Compound  Symmetry  Theory  Remark  Relative energy vs. the Pmn21 polymorph [meV per atom]
O1 Sn1  #225  SevenNet-0 (machine-learned potential)  doubtful: it includes the strain energy of another functional's geometry  389.7
ordered Ga0.5Al0.5N  #156  PBEsol  -  2.89
ordered ZnS0.5Se0.5  #115  PBE  doubtful: it includes the strain energy of another functional's geometry  -3.51
Ga1 H1 O2  #205  MACE-MPA-0 (machine-learned potential)  -  99.33
HInO2  Pnnm  SevenNet-l3i5 (machine-learned potential)  -  12.22